the gas-phase ion-pair formation e⁻ + TaF5(OH2) → TaF5⁻ + H2O⁺ + e⁻ by CCSD(T)//ωB97X-D3(BJ) (remark: not checked against measurements) -> thermodynamic threshold (T = 0 K) 12.29 eV
ZrN [Fm-3m], interstitial P, P takes a site of N and pushes that atom out, under 1 bar each of PH3 and H2, if no compound forms by RPBE on rescaled r2SCAN geometries (remark: not checked against measurements) -> base-10 logarithm of the solid solubility of phosphorus at 100 °C in atoms per matrix atom -74.8, base-10 logarithm of the solid solubility of phosphorus at 400 °C in atoms per matrix atom -41.1, base-10 logarithm of the solid solubility of phosphorus at 800 °C in atoms per matrix atom -25.3
amorphous oxide of Ga and Zn in the atomic ratio 1:2, O atom (bonded to 4 Zn; 3.69 Å from the defect) at an O vacancy holding two H (charge +2; as one H on metal and a hydroxyl; the missing O was bonded to 1 Ga and 3 Zn; nearest metals Ga at 1.7 Å, Zn at 2.3 Å, Zn at 2.8 Å, Zn at 3.0 Å and Zn at 3.4 Å) by LAK on r2SCAN geometries (remark: such values missed their lab check; a learned potential made the glass) -> ¹⁷O QCC (C_Q) 2.62 MHz
o-hafnium oxide [Pca2_1, orthorhombic], complex of a N dopant on an O site and a Ta dopant on a Hf site, charge +1, spin 1/2, on the O site with 3 Hf at a mean 2.10 Å, about C1 symmetry, nucleus: Hf with 6 O at 2.03 to 2.24 Å and 1 N at 2.26 Å, 2.26 Å from the atom with the most spin by HSE (remark: hardly checked against measurements for such a metal; the electron may be partly the host's own; the isotropic part lacks core polarization) -> ¹⁷⁷Hf A-tensor eigenvalue of smallest magnitude -17.1 MHz, hafnium-177 hyperfine interaction tensor eigenvalue with the middle absolute value -17.2 MHz, largest-magnitude principal value of the ¹⁷⁷Hf hyperfine tensor -18.3 MHz
monoclinic zirconia [P2_1/c, monoclinic], complex of a F dopant on an O site and a N dopant on an O site, charge state -1, total spin 1/2, O sites with CN = 4 (avg. O–Zr 2.21 Å) and CN = 3 (avg. 2.09 Å), point group ≈ C1 by PBEsol on HSE06 geometries -> total spin-up minus spin-down population of the F atoms 0.01 electrons, total spin-up minus spin-down population of the N atoms 0.00 electrons, total spin-up minus spin-down population of the O atoms 0.31 electrons, total spin-up minus spin-down population of the Zr atoms 0.68 electrons
AbbA BaC antiparallel bilayer of CdI2-type ZnBr2 on GaSe, stacking notation starts at the bottom, capitals mark anions, common in-plane lattice imposed on the layers by r2SCAN+rVV10 (remark: not checked against measurements) -> interlayer separation measured between the facing planes of atoms 3.324 angstrom, electrostatic potential difference (vacuum above minus vacuum below) 70.1 mV, rigid-layer LBM frequency 26.4 1/cm, interlayer charge transfer (electrons moved from the lower to the upper layer) -1.71 ×10¹² cm⁻²
wurtzite AlN [P63mc], Ge on Al's site next to O on N's site, charge +1, spin 1/2, about Cs symmetry, nucleus: O with 3 Al at 1.83 to 1.84 Å, part of the defect, 2.48 Å from the atom with the most spin by HSE (remark: this charge is never the stable one) -> ¹⁷O A-tensor eigenvalue of smallest magnitude -130 MHz, ¹⁷O HFC principal value Aii (second largest in magnitude) -130 MHz, ¹⁷O A-tensor eigenvalue of largest magnitude -200 MHz, A_iso^core(¹⁷O) 17.3 MHz
wurtzite GaN with Mg on 37.5% of the cation sites and W on 12.5% of the cation sites, stress-free, one quasi-random Ga24Mg18W6N48 cell, lowest unconstrained path found for polarization reversal in 48 formula units by r²SCAN (remark: not checked against measurements) -> energy barrier to polarisation reversal, ΔEb 59.4 meV per formula unit
amorphous form of Ga2O3, O atom (bonded to 3 Ga; 3.25 Å from the defect) at interstitial H (charge -1; as a hydroxyl; nearest metals Ga at 2.5 Å, Ga at 2.5 Å, Ga at 2.8 Å, Ga at 2.9 Å and Ga at 3.1 Å) by r²SCAN (remark: such values missed their lab check; a learned potential made the glass; metals trap two of the electrons) -> ¹⁷O QCC (C_Q) 5.99 MHz, EFG asymmetry parameter η 0.33
Zn-substituted wurtzite BeO (50% cation-site substitution), zero external stress, single Be24Zn24O48 SQS cell, lowest-lying free (unconstrained) switching path found, 48-f.u. cell by DFT-LDA (remark: not checked against measurements) -> energy barrier to polarisation reversal, ΔEb 59.0 meV per formula unit
(0001) face of 4H-SiC fully covered with OH, one on each surface Si atom, ordered monolayer of the aminosilane C15H35NSi (O-H* + R-SiMe2(NMe2) → O-SiMe2R* + HNMe2, R = undecyl), 3.05 molecules/nm², 1 per cell by rev-vdW-DF2 (remark: on the hexagonally stacked one of this polytype's two terraces; the reference surface relaxed to a lower form) -> number of gauche dihedrals in the tail chains 1 per cell, mean count of surface attachment bonds 1 per molecule, molecule–substrate bond length d(Si–O) 1.69 angstrom
amorphous Si28B6P4O75 (BPSG, 3 B : 2 P : 14 Si), reaction Si-O + HCl → Si-Cl + H-O of one molecule with one Si-O bond, product structure from scission of a representative 1.61 Å bond in a 147° Si–O–Si bridge, target Si originally bound to 4 O, departing O to 2 Si by r2SCAN+rVV10 (remark: the glass is a bond-switching model) -> Si–O distance (attacked atom to leaving atom) 3.50 angstrom, Si–Cl_mol distance at the attacked Si 2.01 angstrom, distance between the Cl of the molecule and the transferred H 3.22 angstrom, distance between the leaving-group oxygen and the transferring hydrogen 0.96 angstrom
amorphous In-Ga-Zn-O (In:Ga:Zn = 1:4:1), Ga atom (bonded to 4 O at 1.81 to 1.90 Å) (the 3rd highest in coupling of 3 such), quenched, defect-free, sample ID 6 by LAK on r2SCAN geometries (remark: such values missed their lab check; a learned potential made the glass; the sign means little, as η is near 1) -> ⁷¹Ga quadrupolar coupling constant C_Q -16.7 MHz
Ti substituting for W at the coincidence interface of tetragonal WSi2(110) with Si-terminated 3C-SiC(111), one solute atom per 0.71 nm², matched at 4:9 surface cells, rotated by 0.2°, SiC strained by -1.7% and -2.5% by r²SCAN (remark: not checked against measurements; an idealized interface, with no sites tried inside the SiC; includes a transfer of charge that parted faces wouldn't have) -> surface segregation energy from a substitutional site in bulk WSi2 to the SiC fracture surface (negative if favorable) 1.10 eV
amorphous In-Ga-Zn-O (In:Ga:Zn = 10:1:1), In atom (bonded to 6 O at 2.13 to 2.42 Å), quenched, defect-free, sample ID 6 by LAK on r2SCAN geometries (remark: such values missed their lab check, which had only other elements; a learned potential made the glass) -> nuclear quadrupole interaction constant C_Q(¹¹⁵In) -177 MHz
ZrO2, tetragonal, S.G. P42/nmc, cation sites 12.5% Y and 6.25% W, zero external stress, random alloy modelled by one Zr26Y4W2O64 SQS by r²SCAN (remark: the same calculation in r2SCAN+rVV10 missed its lab check; the tetragonal cell is distorted, and is tetragonal only on average) -> relative energy (polar Pca2_1 phase = 0) -23.6 meV per formula unit
first transition state in the aqueous cleavage of the Si-O bond of Si(OH)3-OH by HF, 4 further explicit waters, etchant at 1 mol/L, associative path; at this point: Si-F forms by B3LYP-D4/C-PCM -> d(Si–O) for the bond to the leaving group 1.661 angstrom, absolute value of the imaginary frequency 181 1/cm, forming Si–F bond distance 2.262 angstrom, angle of the bond being formed to the leaving-group bond 176 degrees
Si(100)-(2×1) with the dangling bond of each dimer atom saturated by H, band of the scissor of CH2 bonded to two C (one mode per cell) at the reacting site after the step Si-H* + Ru(EtCp)(dmpd) → Si-Ru(EtCp)* + Hdmpd (dmpd = 2,4-dimethylpentadienyl), cell area 1.2 nm² by r2SCAN+rVV10 (remark: not checked against measurements; the product may have lower forms) -> per-cell infrared absorption intensity for light polarized normal to the surface 2.0 km/mol
CH3 adsorbed on Ru/Si-terminated CsCl-type RuSi(110) precovered with 8.2 CH3 per nm², surface cell area 0.97 nm² by rev-vdW-DF2 (remark: the surface itself rearranges; the layer rearranges into a higher form than its reference, and a lower one may exist) -> Bader net charge Q_ads -0.27 e, work function change upon adsorption, ΔΦ -0.16 eV, top harmonic vibrational frequency of the adsorbed species 3052 1/cm
pristine Ru(0001) slab, band of the antisymmetric deformation of CH3 bonded to Si (mixed with the antisymmetric deformation of CH3 bonded to Ru and Si; 2 modes per cell) at the reacting site before the step Cl* + SiMe3* → SiMe3Cl (earlier: SiMe3Cl dissociates at its bond to Cl), cell area 1.0 nm² by r2SCAN+rVV10 (remark: not checked against measurements) -> per-cell infrared absorption intensity for light polarized normal to the surface 0.4 km/mol
the gas-phase ligand exchange Al(C2H5)(CH3)Cl + Zn(C2H5)2 → Al(C2H5)2Cl + Zn(C2H5)(CH3) by PW6B95-D3(BJ)//ωB97X-D3(BJ) (remark: not checked against measurements; the saddle lies below the separated products) -> activation enthalpy at 298 K relative to the separated reactants on the singlet surface -63.2 kJ/mol
cubic yttrium oxide [Ia-3, cubic], O-vacancy-assisted migration of O-site C, path: the lowest for long-range travel, charge -2 by HSE (remark: not checked against measurements) -> activation barrier for hopping 2.36 eV
wurtzite BeO [P63mc], Cl on O's site, charge +1 by r2SCAN + T-matrix (remark: not checked against measurements; the defect's scattering is probably a little low; a charged defect's resonance can depend on the cell's size) -> frequency of the lowest phonon-scattering resonance, sharp or broad, determined from scattering phase shifts 8.0 THz
one extra Au atom in 7% F fluorosilicate glass (SiOF), mean of per-cell minimum-energy sites by r²SCAN (remark: not checked against measurements; the glass is a bond-switching model; charge or spin leaves the guest in some cells; an electronic state is unsure; inside a band) -> charge-state transition level (+2/+3) referenced to the VBM -1.69 eV